Ag2BiSbS4 (Imma, #74) was studied in r2SCAN meta-GGA, where its average net Bader charge per Ag atom equals 0.50 e, its average net Bader charge per Bi atom equals 1.33 e, its average net Bader charge per Sb atom equals 1.23 e and its average net Bader charge per S atom equals -0.89 e.
CuPdOSe (P4/nmm, #129) was studied in r2SCAN meta-GGA, where its average net Bader charge per Cu atom equals 0.53 e, its average net Bader charge per Pd atom equals -0.09 e, its average net Bader charge per O atom equals -1.03 e and its average net Bader charge per Se atom equals 0.58 e.
Within r2SCAN meta-GGA, strontium vanadate fluorapatite (Sr5V3O12F) is found to have an average net Bader charge per Sr atom of 1.67 e, an average net Bader charge per V atom of 2.22 e, an average net Bader charge per O atom of -1.18 e and an average net Bader charge per F atom of -0.86 e.
Within r²SCAN+rVV10, C12H6O3 (C2/c) is found to have an average net Bader charge per C atom of 0.23 e, an average net Bader charge per H atom of 0.11 e and an average net Bader charge per O atom of -1.15 e.
Within r2SCAN meta-GGA, V5W4Ru (P4/mmm, #123) is found to have an average net Bader charge per V atom of 0.81 e, an average net Bader charge per W atom of -0.72 e and an average net Bader charge per Ru atom of -1.17 e.
Li4Si2H (Cmmm, #65) was studied in r2SCAN meta-GGA, where its average net Bader charge per Li atom equals 0.86 e, its average net Bader charge per Si atom equals -1.25 e and its average net Bader charge per H atom equals -0.93 e.
Nb4V2Si5 (Ibam, #72) was studied in r2SCAN meta-GGA, where its average net Bader charge per Nb atom equals 0.87 e, its average net Bader charge per V atom equals 0.79 e and its average net Bader charge per Si atom equals -1.01 e.
Ba3Pd4In2 (C2/m, #12) was studied in r2SCAN meta-GGA, where its average net Bader charge per Ba atom equals 1.19 e, its average net Bader charge per Pd atom equals -0.90 e and its average net Bader charge per In atom equals 0.00 e.